r2SCAN run on Ir3HfSc2 in P4/mmm, no. 123 finished: spectral width of the hyperbolic regime = 0.00 eV, average interband ε₂ between 800 and 2500 nm = 31
r2SCAN run on PtNiZr2 in Amm2, no. 38 finished: Zr 4d contribution to N(EF) in states per eV per Zr atom = 0.56, Ni 3d contribution to N(EF) in states per eV per Ni atom = 0.21, Pt 5d contribution to N(EF) in states per eV per Pt atom = 0.099
r2SCAN run on CsCm(SeO4)2 in P-3 finished: mn* parallel to the (001) plane = 0.67 mₑ, me*[001] = 0.70 mₑ
r2SCAN run on Zr4AlN3 in P6_3/mmc, no. 194 finished: reflectance at 450 nm = 58 %, reflectance at 550 nm = 69 %, reflectance at 633 nm = 63 %, reflectance at 650 nm = 62 %
r2SCAN run on CoTi2Te4 in C2/m finished: μ_Co = 1.65 μB, μ_Ti = 0.66 μB
r²SCAN+rVV10 run on UY2Cs2S6 in C2/m, no. 12 finished: heat of formation = -2.08 eV atom⁻¹
r²SCAN+rVV10 run on PtBr in R-3m, no. 166 finished: hole eff. mass (ab plane) = 0.45 mₑ, hole eff. mass (c direction) = 0.29 mₑ
r2SCAN run on Zr2Ni2Zn3 in C2/m finished: first-neighbor distance r(Ni–Zn) = 2.46 Å, first-neighbor distance r(Zr–Ni) = 2.63 Å
r2SCAN run on Mg4Pt3Zn in I4/mmm finished: unscreened Drude plasma energy = 6.28 eV, lowest principal unscreened plasma frequency = 5.97 eV, lowest plasmon frequency = 12.82 eV, localised surface plasmon Q factor (−ε1/ε2) for 633 nm light = 1.1, percentage of solar radiation absorbed by an opaque slab = 24 %, T_lum (film thickness 10 nm) = 29 %
r2SCAN run on Au2ZnAl6 in Immm finished: free-carrier plasma frequency = 6.26 eV, Fermi velocity vF (rms) = 10.3 ×10⁵ m/s, figure of merit ρ0λ = 14.1 ×10⁻¹⁶ Ω m², minimum unscreened plasma frequency = 5.72 eV, largest principal plasma frequency = 6.61 eV, resistivity–mean free path product along the best axis = 12.8 ×10⁻¹⁶ Ω m²
r²SCAN+rVV10 run on Bi(N3)3 in P-1 finished: mean Bader effective charge QB of Bi = 1.92 e, mean Bader effective charge QB of N = -0.21 e
r²SCAN+U shifted to the HSE06 gap run on LiVSi2O6 in C2/c finished: n(0) = 1.73, optical permittivity ε_opt = 2.98, real refractive index (589 nm) = 1.75, optical birefringence (λ → ∞) = 0.059, refractive-index anisotropy at 589 nm = 0.068, Abbe number Vd = 49